{"compound": "adsorbate-free hexagonal La₂O₃(0001)", "system": "surface O atom (bonded to 4 La; 1.3 Å below the adsorbate-free surface's top heavy atom; one of 2 alike) beside reacted Si2Cl6 (split into Cl4Si2 (on La and O) and 2 × Cl (on La)), coverage 0.83 per nm²", "method": "r2SCAN ΔSCF on r2SCAN+rVV10 geometries", "remark": "its lab check passed, but had no case like this; the substrate's O line converged slowly; other products may be lower", "initial-state part of the O 1s shift (relative to the substrate's own line) [eV]": -0.36}
{"compound": "hydroxyl-covered (0001) face of alpha-Al₂O₃ bearing 15.3 bridged OH groups per square nanometre", "system": "O atom (in CH3AlClO3; bonded to 2 O) of the adsorbed product of the step O-AlMeCl* + O3 → O-AlCl(CH2-OOOH)* (earlier: AlMe2Cl monomer binds at O-H and loses Me as CH4), coverage 0.73 per nm²", "method": "r2SCAN ΔSCF on r2SCAN+rVV10 geometries", "remark": "not checked against measurements; the product may have lower forms", "initial-state part of the O 1s shift (relative to O bonded to 2 O in gaseous O3) [eV]": -6.19}
{"compound": "hydroxylated monoclinic ZrO₂ (1̄11) facet with 4.5 μ-OH groups per nm²", "system": "O atom (in C9H17N2O3Zr; bonded to 2 O) of the adsorbed product of the step O-Zr(C5H5)(NMe2)2* + O3 → O-Zr(C5H5)(NMe2)(NMeCH2-OOOH)* (earlier: ZrCp(NMe2)3 binds at O-H and loses NMe2 as HNMe2), coverage 0.75 per nm²", "method": "r2SCAN ΔSCF on r2SCAN+rVV10 geometries", "remark": "its lab check passed, but had no case like this; the product may have lower forms", "initial-state part of the O 1s shift (relative to the substrate's own line) [eV]": 4.21}
{"compound": "silanol-terminated SiO₂ (α-cristobalite, (101) face) with 4.9 single ≡Si–OH sites per nm²", "system": "O atom (in C3H9O4Si; bonded to O and Si) of the adsorbed product of the step O-SiHMe(OEt)* + O3 → O-SiH(OEt)(OOOMe)* (earlier: SiHMe(OEt)2 binds at O-H and loses OEt as EtOH), coverage 0.61 per nm²", "method": "r2SCAN ΔSCF on r2SCAN+rVV10 geometries", "remark": "its lab check passed, but had no case like this; the product may have lower forms", "initial-state part of the O 1s shift (relative to the substrate's own line) [eV]": 0.98}